Computed values

At the PBEsol level, LuCoF6 (R-3, no. 148) shows an elastic tensor component C13 of 8.01 GPa, an elastic tensor component C33 of 57.94 GPa, an elastic tensor component C44 of 27.23 GPa, a maximum atom-resolved spin moment of 3.102 μ_B, a Poisson's ratio ν_H in the Hill approximation of -0.112 and a polycrystalline longitudinal sound velocity of 2.870 km/s. At the rVV10 level, Hf2PtS6 (P-3m1, no. 164) shows an elastic tensor component C13 of 15.21 GPa, an elastic tensor component C33 of 41.14 GPa, an elastic tensor component C44 of 12.74 GPa and a Poisson's ratio ν_H in the Hill approximation of 0.235. At the LDA level, Mg2Y (I4/mmm, no. 139) shows an elastic tensor component C13 of 38.62 GPa, an elastic tensor component C33 of 55.74 GPa, an elastic tensor component C44 of 43.10 GPa, a Poisson's ratio ν_H in the Hill approximation of 0.275, a polycrystalline longitudinal sound velocity of 4.847 km/s and a S-wave velocity of the polycrystalline material of 2.699 km/s. At the PBEsol level, MgBe4S2Se3 (R3m, no. 160) shows an elastic tensor component C13 of 37.83 GPa, an elastic tensor component C33 of 166.1 GPa, an elastic tensor component C44 of 25.64 GPa, a Poisson's ratio ν_H in the Hill approximation of 0.286, a polycrystalline longitudinal sound velocity of 6.043 km/s and a S-wave velocity of the polycrystalline material of 3.310 km/s. At the PBEsol level, BeZn3STe3 (R3m, no. 160) shows an elastic tensor component C13 of 32.39 GPa, an elastic tensor component C33 of 112.7 GPa, an elastic tensor component C44 of 25.45 GPa, a Poisson's ratio ν_H in the Hill approximation of 0.283, a polycrystalline longitudinal sound velocity of 4.242 km/s and a S-wave velocity of the polycrystalline material of 2.334 km/s. At the PBEsol level, Hf3Ru2Fe (P4/mmm, no. 123) shows an elastic tensor component C13 of 116.4 GPa, an elastic tensor component C33 of 383.1 GPa, an elastic tensor component C44 of 74.33 GPa, a maximum atom-resolved spin moment of 0.324 μ_B, a Poisson's ratio ν_H in the Hill approximation of 0.299 and a polycrystalline longitudinal sound velocity of 4.904 km/s. According to PBEsol, LiAl2NbO6 (R3, no. 146) has an elastic tensor component C13 of 77.91 GPa, an elastic tensor component C33 of 272.0 GPa, an elastic tensor component C44 of 72.91 GPa, a Poisson's ratio ν_H in the Hill approximation of 0.283, a polycrystalline longitudinal sound velocity of 7.959 km/s and a S-wave velocity of the polycrystalline material of 4.381 km/s. According to PBEsol, Sr4ZnS5 (I4/mmm, no. 139) has an elastic tensor component C13 of 24.51 GPa, an elastic tensor component C33 of 120.8 GPa, an elastic tensor component C44 of 24.61 GPa, a Poisson's ratio ν_H in the Hill approximation of 0.250, a polycrystalline longitudinal sound velocity of 5.032 km/s and a S-wave velocity of the polycrystalline material of 2.906 km/s.